{"formula": "aqueous conversion of [ReO3(C6H5O2)(H2O)] (distorted octahedral, singlet, ligand bound by 1 phenolic O and 1 phenolic OH, protonated at coordinated phenolic O) to [ReO3(C6H5O2)] (trigonal bipyramidal, singlet, ligand bound by 1 phenolic O and 1 phenolic OH, protonated at coordinated phenolic O)", "case": "balanced by liquid water; ligand, in any protonation state: catecholate", "xc": "PBE0-D3(BJ)/SMD//B3LYP-D4 with no outer waters", "remark": "not checked against measurements", "standard Gibbs energy change at 25 °C [kJ/mol]": -8.4}
{"formula": "aqueous conversion of [Cu(C3H5O3)(H2O)2] (distorted T-shaped, singlet, ligand bound by 1 carboxyl O, protonated at alcohol O) to [Cu(C3H5O3)(H2O)] (linear, singlet, ligand bound by 1 carboxyl O, protonated at alcohol O)", "case": "balanced by liquid water; ligand, in any protonation state: L-lactate", "xc": "r2SCAN-D4/SMD//B3LYP-D4 with no outer waters", "remark": "not checked against measurements", "standard Gibbs energy change at 25 °C [kJ/mol]": -0.8}
{"formula": "aqueous conversion of [Pd(C2H7NO)2]²⁺ (square planar, singlet, ligand bound by 2 alcohol OH and 2 amine N, protonated at coordinated alcohol O ×2) to [Pd(C2H7NO)2(H2O)]²⁺ (square planar, singlet, ligand bound by 1 alcohol OH and 2 amine N, protonated at alcohol O and coordinated alcohol O)", "case": "balanced by liquid water; ligand, in any protonation state: ethanolamine", "xc": "ωB97M-V/SMD//B3LYP-D4 with no outer waters", "remark": "not checked against measurements", "standard Gibbs energy change at 25 °C [kJ/mol]": 12.8}
{"formula": "the aqueous conversion of [Ce(C4H5NO4)(H2O)6]⁺ (tricapped trigonal prismatic, doublet, ligand bound by 1 amine N and 2 carboxyl O) to [Ce(C4H6NO4)(OH)(H2O)5]⁺ (square antiprismatic, doublet, ligand bound by 2 carboxyl O, protonated at amine N)", "case": "balanced by liquid water; ligand, in any protonation state: iminodiacetate", "xc": "LC-ωPBE-D3(BJ)/SMD//B3LYP-D4 with no outer waters", "remark": "not checked against measurements; a structure keeps a stray imaginary mode", "standard Gibbs energy change at 25 °C [kJ/mol]": 32.5}
{"formula": "aqueous conversion of [Ta(C2O4)2(OH)2(H2O)]⁻ (pentagonal bipyramidal, singlet, ligand bound by 4 carboxyl O) to [Ta(C2O4)2(OH)2]⁻ (octahedral, singlet, ligand bound by 4 carboxyl O)", "case": "balanced by liquid water; ligand, in any protonation state: oxalate", "xc": "r2SCAN-D4/SMD//B3LYP-D4 with no outer waters", "remark": "not checked against measurements", "standard Gibbs energy change at 25 °C [kJ/mol]": -11.2}
{"formula": "aqueous conversion of [WF4(H2O)2] (octahedral, triplet) to [WF4(H2O)3] (capped trigonal prismatic, triplet)", "case": "reaction balanced with liquid water", "xc": "LC-ωPBE-D3(BJ)/SMD//B3LYP-D4 with no outer waters", "remark": "not checked against measurements", "standard Gibbs energy change at 25 °C [kJ/mol]": 50.3}
{"formula": "aqueous conversion of [Mo(H3SiO4)(OH)3(H2O)] (trigonal bipyramidal, triplet, ligand bound by 1 O, protonated at O ×3) to [Mo(H3SiO4)(OH)3(H2O)2] (octahedral, triplet, ligand bound by 1 O, protonated at O ×3)", "case": "balanced by liquid water; ligand, in any protonation state: silicate", "xc": "PBE0-D3(BJ)/SMD//B3LYP-D4 with no outer waters", "remark": "not checked against measurements", "standard Gibbs energy change at 25 °C [kJ/mol]": 7.0}
{"formula": "aqueous conversion of [Zr(C7H4O3)(H2O)6]²⁺ (square antiprismatic, singlet, ligand bound by 1 carboxyl O and 1 phenolic O) to [Zr(C7H5O3)(OH)(H2O)4]²⁺ (pentagonal bipyramidal, singlet, ligand bound by 1 carboxyl O and 1 phenolic O, protonated at carboxyl O)", "case": "balanced by liquid water; ligand, in any protonation state: salicylate", "xc": "r2SCAN-D4/SMD//B3LYP-D4 with no outer waters", "remark": "not checked against measurements", "standard Gibbs energy change at 25 °C [kJ/mol]": -5.7}